* gaseous CHF2CHF2, name: 1,1,2,2-tetrafluoroethane: G0W0@ωB97X-D3(BJ)//ωB97X-D3(BJ) binding energy of occupied level 7 (counted from the highest, with levels of like energy grouped) 17.0 eV, binding energy of occupied level 8 (counted from the highest, with levels of like energy grouped) 19.1 eV, binding energy of occupied level 9 (counted from the highest, with levels of like energy grouped) 19.1 eV
* one Sn atom on free-standing monolayer 1H-WS2 with two neighbouring empty S columns, where it lands: r2SCAN+rVV10 shortest Sn-S distance 2.85 Å
* [Cu(C₁₀H₁₂N₂O₈)(OH)]3− in water, distorted octahedral, doublet, ligand bound by 2 amine N and 3 carboxyl O; ligand, in any protonation state: ethylenediaminetetraacetate: B3LYP-D4/C-PCM with no outer waters highest harmonic wavenumber 3810 cm-1
* the gas-phase oxidative addition Pt(CH3)2(cod) + H2S → PtH(CH3)2(cod)(SH), cod: 1,5-cyclooctadiene: transition-state theory with Eckart tunneling on PW6B95-D3(BJ)//ωB97X-D3(BJ) (remark: the same calculation in ωB97M-V missed its lab check on rates; part of the path wasn't followed, so the barrier may be higher; may be far slower at low pressure) log10 of the rate constant in cm³ molecule⁻¹ s⁻¹ (100 °C, high-pressure limit) -26.3, log10 of the rate constant in cm³ molecule⁻¹ s⁻¹ (200 °C, high-pressure limit) -23.7, log10 of the rate constant in cm³ molecule⁻¹ s⁻¹ (300 °C, high-pressure limit) -21.9, log10 of the rate constant in cm³ molecule⁻¹ s⁻¹ (400 °C, high-pressure limit) -20.6
* missing C atom near the SiO₂/4H-SiC(112̄0) interface, 0.7 Å into the 4H-SiC from interface 1, at a site bonded to 4 Si: r2SCAN (remark: one site in one model; shallow levels aren't counted; the defect moves or rebonds away from this site; includes a wider rearrangement of the stack) stable charge with the Fermi level at the VBM of 4H-SiC 2 e, stable charge with the Fermi level at the CBM of 4H-SiC -2 e
* GaP (F-43m) at a substitutional Mg doping level of 3.9×10²⁰ cm⁻³ (Ga-site dopant fraction x = 1.56%), periodic array of neutral dopants, at the undoped r2SCAN lattice, no spin-orbit coupling: LAK on r2SCAN geometries (remark: the same calculation in HSE06 missed its lab check) optical effective mass of the holes 0.503 m_e, unscreened plasma energy 1.03 eV
* wurtzite GaN (P63mc), interstitial Be, charge +2, atom: Ga with 4 N at 1.87 to 2.03 Å and 1 Be at 2.26 Å, 2.3 Å from the defect: PBEsol ΔSCF on r2SCAN geometries (remark: such values missed their lab check, which had only other elements) core-level Ga 2p binding-energy shift (relative to the perfect crystal) 1.25 eV
* Al3 As4 In1 (#215), tin substituting for aluminum, an ordered alloy, with the pure elements as reservoirs: HSE06 (remark: a lower state may be missing; not checked against measurements) formation energy with Fermi level in mid gap 1.34 eV, most stable charge with Fermi level in mid gap 1 e, formation energy with Fermi level at valence band top (charge +1) 0.26 eV, formation energy with Fermi level at valence band top (charge 0) 2.20 eV, formation energy with Fermi level at valence band top (charge -1) 4.26 eV
* SiO2 on Si0.5Ge0.5(001) strained to Si, Si dangling bond (backed by two Si and one Ge, a centre of the Pb family) near the interface, 0.9 Å into the Si0.5Ge0.5 from interface 1, total charge 0, reaction: Si-H + HF → Si-F + H2: RPBE + transition-state theory with a kT/h prefactor (remark: one path at one site in one model; not checked against measurements) log10 of the zero-point-corrected forward rate per second (at 125 °C) -3.1, log10 of the zero-point-corrected forward rate per second (at 400 °C) 3.7
* an O vacancy near the interface of amorphous SiO2 on β-Ga2O3(010), 3.1 Å into the amorphous SiO2 from interface 1, at a site bonded to 2 Si: HSE06 (remark: one site in one model; a metastable level; a nearby site is lower; a lower state of another sort isn't counted; this method missed its lab check; includes rebonding) mass-weighted displacement ΔQ between the charge states (+2/+1) 12.8 amu^½ Å
* V in hcp Ru at the symmetric tilt grain boundary with boundary plane (112̄1) and rotation axis [11̄00], substituting on the most compressed Ru site, one solute atom per 0.84 nm²: r2SCAN (remark: this method missed its lab check) segregation energy from a substitutional site in bulk Ru (negative if bound) -0.11 eV
* short-circuited Mo(110)/ZrO₂(001)/Mo(110) capacitor with a polar Pca2_1 film, 8 cation planes thick, bcc Mo strained to fit the film, abrupt single-domain model, polarization counted from cubic fluorite, with 1/2 O removed and 1/2 N added for each outermost cation at its top interface, polarized away from the top interface: r2SCAN+rVV10 (remark: not checked against measurements) shift of the top interface's electron barrier from the stoichiometric interface's -0.13 eV
* single tantalum adatom at the B-type step edge, with its triangular microfacet, on zinc (0001): PBEsol (remark: the same calculation in r2SCAN+rVV10 missed its lab check on barriers) hopping barrier on the upper terrace 1.082 eV
* beta-trisilicon tetranitride, technetium substituting for silicon, charge -2, spin 1/2, about C1 symmetry, nucleus: Tc with 5 N at 1.96 to 2.45 Å, part of the defect and with the most spin: HSE06 net spin on the atom (in its Voronoi cell) 0.732 electrons, net s spin on the atom (in its PAW sphere) 0.003 electrons, net p spin on the atom (in its PAW sphere) 0.018 electrons, net d spin on the atom (in its PAW sphere) 0.636 electrons
* clean (110) surface of molybdenum, band of the antisymmetric deformation of CH3 bonded to Al (mixed with the antisymmetric deformation of CH3 bonded to Al and Mo; 2 modes per cell) at the reacting site after the step AlMe3 → AlMe2* + Me*, 1.1 nm² cell: rev-vdW-DF2 (remark: such values missed their lab check in r2SCAN+rVV10; the product may have lower forms) harmonic wavenumber (intensity-weighted mean) 1387 cm-1
* Ga_Al point defect close to the interface of amorphous Al₂O₃ on amorphous InGaZn₄O₇, 1.8 Å into the amorphous Al2O3 from interface 2, at a site bonded to 5 O, Fermi level at the VBM of amorphous InGaZn4O7, against α-Ga and fcc Al: HSE06 (remark: one site in one model; a hybrid's energy for a metal is a doubtful reference; not checked against measurements) formation energy (charge 0) 2.94 eV
* a-InZnO (In:Zn = 5:1), O atom (neighbours In at 2.12 Å (which has 5 O), In at 2.19 Å (4 O), In at 2.33 Å (5 O), Zn at 2.37 Å (4 O); 2.43 Å from the defect) at an O vacancy (charge +2; the missing O was bonded to 3 In; nearest metals In at 2.3 Å, In at 2.5 Å, In at 2.8 Å, In at 3.2 Å and In at 3.2 Å): HSE06 on r2SCAN geometries (remark: such values missed their lab check; a learned potential made the glass) quadrupole coupling C_Q of ¹⁷O 3.05 MHz, field-gradient asymmetry η 0.71
* m-zirconium(IV) oxide, hafnium–oxygen complex (Hf_Zr–Oᵢ), charge -2: r2SCAN (remark: such values missed their lab check, which had only other elements) initial-state Zr 3d binding-energy shift from the perfect crystal (one atom 2.1 Å from the defect's centre) -0.23 eV, initial-state Zr 3d binding-energy shift from the perfect crystal (one atom 2.3 Å from the defect's centre) -0.50 eV, initial-state Zr 3d binding-energy shift from the perfect crystal (one atom 3.7 Å from the defect's centre) -0.38 eV
* α-cristobalite SiO2(101) with 4.9 single silanols per nm², surface O atom (bonded to Si, and to Si of the adsorbate; 0.1 Å above the adsorbate-free surface's top heavy atom) beside the adsorbed product of the step O-SiH2(NHtBu)* + OH → O-SiH(NHtBu)(OH)* + H (earlier: SiH2(NHtBu)2 binds at O-H and loses NHtBu as tBuNH2), coverage 0.61 per nm²: r2SCAN on r2SCAN+rVV10 geometries (remark: the product may have lower forms) Bader charge of O (ground state) -1.62 e, Bader charge of O (with the core hole, counting its charge) -0.90 e
* hydroxylated MgO(111), with 13.1 bridging OH per nm², reaction OH* + CF3COOH → O2CCF3* + H2O (surface group's replacement), 0.91 nm² cell: ωB97M-V//r2SCAN+rVV10 (remark: not checked against measurements; a barrierless path may exist; a higher saddle may lie on the way; a lower path may exist; the saddle covers only a later part of the step; the saddle covers only part of the step; the saddle may be that of another motion) reverse barrier (from an intermediate) 1.17 eV
* second transition state in the aqueous cleavage of the Si-N bond of Si(CH3)(OH)2-NHSiH3 (a cluster model of SiCN) by HF with H3PO4, 3 further explicit waters, etchant at 1 mol/L, its parts already together, associative path; at this point: Si-N breaks: B3LYP-D4/C-PCM Si-N distance (bond to the leaving group) 2.439 Å, magnitude of the imaginary frequency 151 cm-1
* a-InZnO (In:Zn = 1:3), O atom (bonded to 3 Zn at 1.88 to 1.96 Å), defect-free, quenched sample 5: HSE06 on r2SCAN geometries (remark: such values missed their lab check; a learned potential made the glass) quadrupole coupling C_Q of ¹⁷O 3.51 MHz
* bare CoSi2(111), ending in a Si-Co-Si trilayer, C atom (bonded to 3 H and N; one of 6 alike) of intact adsorbed HfCp(NMe2)3, coverage 0.91 per nm²: r2SCAN on r2SCAN+rVV10 geometries (remark: partly dissociated, with a bond stretched by over 18%) Bader charge of C (ground state) 0.23 e, range of the initial-state C 1s shifts over the like atoms (highest less lowest) 0.34 eV
* a-GaZnO (Ga:Zn = 1:2), Zn atom (bonded to 4 O; 3.63 Å from the defect) at an O vacancy (charge +2; the missing O was bonded to 2 Ga and 1 Zn; nearest metals Zn at 2.8 Å, Ga at 2.9 Å, Ga at 3.0 Å, Zn at 3.0 Å and Ga at 3.3 Å): LAK on r2SCAN geometries (remark: such values missed their lab check; a learned potential made the glass; includes a lasting rearrangement of the glass) quadrupole coupling C_Q of ⁶⁷Zn 23.0 MHz
* In-Ga-Zn oxide (amorphous, 3:2:1 metal atomic ratio), O atom (bonded to 1 In and 2 Ga; 3.41 Å from the defect) at interstitial H (charge +1; as a hydroxyl; nearest metals Ga at 2.4 Å, In at 2.5 Å, In at 2.8 Å, In at 2.9 Å and In at 3.0 Å): HSE06 on r2SCAN geometries (remark: such values missed their lab check; a learned potential made the glass) quadrupole coupling C_Q of ¹⁷O 5.24 MHz
* SrTiO₃ glass, reaction Ti-O + NH3 → Ti-NH2 + H-O of one molecule with one Ti-O bond, mean over 3 typical bonds: r2SCAN+rVV10 (remark: barely checked against measurements; a learned potential made the glass; probably about 0.2 eV too low, to judge by coupled cluster on molecules; the search is unsure in glasses with a metal; at some sites the attacked bond doesn't fully break) transition-state energy (relative to the free gas and the empty glass) 1.85 eV
* a-InGaO (In:Ga = 3:1), O atom (bonded to 3 In at 2.12 to 2.19 Å), defect-free, quenched sample 5: r2SCAN (remark: such values missed their lab check; a learned potential made the glass) quadrupole coupling C_Q of ¹⁷O 3.02 MHz, field-gradient asymmetry η 0.87
* hydroxylated monoclinic (1̄11) HfO₂ with surface densities of 2.3 × 10¹⁴ cm⁻² terminal OH, 2.3 × 10¹⁴ cm⁻² bridging OH and 2.3 × 10¹⁴ cm⁻² H₂O, C atom (in C2H7N, which has no bond to the surface; bonded to 3 H and N; one of 2 alike) of reacted Hf(NMe2)4 (split into C6H19HfN3 (with H from the slab, on Hf and O) and C2H7N (with H from the slab, with no bond to the surface)), coverage 0.76 per nm²: r2SCAN ΔSCF on r2SCAN+rVV10 geometries (remark: its lab check passed, but had no case like this; other products may be lower) core-level C 1s binding energy (from the vacuum level of the adsorbate-free surface, calibrated to one measured line) 291.22 eV
* the aqueous oxidation of the Si-Si bond of SiF-Si at a corner of a ten-atom cage cut from silicon and capped with H, as on a (111) face (a cluster model of silicon) by HO2⁻, 3 further explicit waters, etchant at 1 mol/L, multistep oxidation: r2SCAN-D4/SMD//B3LYP-D4 (remark: this method missed its lab check; no saddle was found, so a constrained structure stands in for it) Gibbs energy of the first transition state relative to the separated reactants (Si-O forms, 25 °C) 33.6 kJ/mol
* a-GaZnO (Ga:Zn = 5:1), Ga atom (bonded to 4 O; to 5 O without the defect; 2.97 Å from the defect) at interstitial H (charge -1; as a hydroxyl; nearest metals Ga at 2.4 Å, Zn at 2.5 Å, Zn at 2.5 Å, Ga at 2.6 Å and Ga at 2.7 Å): r2SCAN (remark: such values missed their lab check; a learned potential made the glass; metals trap two of the electrons; includes a lasting rearrangement of the glass) quadrupole coupling C_Q of ⁷¹Ga 29.2 MHz, field-gradient asymmetry η 0.39
* a-InGaO (In:Ga = 2:1), O atom (bonded to 4 In at 2.13 to 2.32 Å) (the higher in coupling of 2 such), defect-free, quenched sample 3: HSE06 on r2SCAN geometries (remark: such values missed their lab check; a learned potential made the glass) quadrupole coupling C_Q of ¹⁷O 3.27 MHz
* w-aluminium nitride, lithium–sulfur complex (Li_Al–S_N), charge -1, atom: Al with 3 N at 1.86 to 1.87 Å and 1 S at 2.18 Å, 2.2 Å from the defect: HSE06 ΔSCF on r2SCAN geometries (remark: such values missed their lab check, which had only other elements) core-level Al 2p binding-energy shift (relative to the perfect crystal) -0.32 eV